- fluorine atom adsorbed on the Si termination of PtSi(011), axes b < a < c, the most weakly bound atom of an adsorbed layer of 5.1 F atoms/nm² (4 per cell), with the others left on the surface, most stable site: rev-vdW-DF2 F height above the topmost atoms of the clean surface 1.52 Å, distance from the fluorine atom to its nearest silicon neighbor 1.61 Å, r(F···F) to the closest other F in the layer 3.75 Å, Bader net atomic charge Q(F) -0.82 e
- TS geometry for migration of atomic fluorine into the Al3Ti(110) surface terminated by Al, 1.4 F/nm², most stable subsurface site at depth ≤ 2.15 Å ↔ most stable site at depth 2.15–5 Å: rev-vdW-DF2 F height above the topmost atoms of the clean surface -2.40 Å, distance from the fluorine atom to its nearest aluminum neighbor 1.99 Å, distance from the fluorine atom to its nearest titanium neighbor 2.05 Å, Bader net atomic charge Q(F) -1.05 e